Calculated properties

hybrid DFT (HSE06) predicts that ScMg3 in P63/mmc has a ΔH_f of -0.03 eV atom⁻¹.

r2SCAN+D3(BJ)+SOC gives Ti2Si in I4/mcm a ΔH_f of -0.76 eV atom⁻¹.